Computed values

Compound	Space group	Case	Method	Remark	Result	measured
MgZn3O4	Pmm2	-	LAK	-	volume 12.2 A^3/atom	-
GST124 (GeSb2Te4)	-	2D slab	HSE06@PBE	doubtful: the step to a band edge, which was taken from another method's bands, may not hold here	ionisation energy 5.06 eV	-
wurtzite CuCl	P63mc	+3% biaxial strain in the (0001) plane	GFN1-xTB (tight binding)	-	strain energy per atom 8.586 meV per atom; mean in-plane normal stress in the tension-positive convention 2.190 GPa	-
KBiTe2	R-3m	ε_biax = -0.8% in the (0001) plane	DFT-r2SCAN	-	strain energy per atom 0.792 meV per atom; mean in-plane normal stress in the tension-positive convention -0.432 GPa	-
cubic CuTi2S4	-	+2% biaxial strain in (001), no Poisson relaxation	GFN1-xTB (tight binding)	-	calculated Eg 0.00 eV	unstrained CuTi2S4 (spinel, Fd-3m): band gap 0 eV (metallic, no gap)
SnCdO2	Cm	-	DFT (LDA)	-	volume 17.8 A^3/atom	-
PbZnSe2	P3m1	-	r2SCAN+rVV10	-	volume 29.2 A^3/atom	-
PtCu5	C2/m	-	MACE-MPA-0 (machine-learned potential)	-	volume 12.7 A^3/atom	-
Hf3Nb2Cr3N8	Pm	-	DFT-PBEsol	-	crystallographic density Dx 10.15 g cm⁻³; mean nearest-neighbour distance 2.114 Å; a 5.439 Å; lattice parameter b 3.093 Å; cell parameter along the c axis 9.799 Å; β (conventional cell) 100.9 °	-
Sc2GeHfO7	Cm	ε_biax = -1% in the (001) plane	revTPSS	doubtful	direction-averaged hole mass mh (harmonic mean) 2.644 m₀	-
GeSb2S2Te2	-	2D slab, -1.6% equibiaxial in-plane strain	HSE06@PBE	-	calculated Eg 1.29 eV	-
WTi3C4	R-3m	+1% biaxial strain in the (0001) plane	GFN1-xTB (tight binding)	-	volume 9.7 A^3/atom	-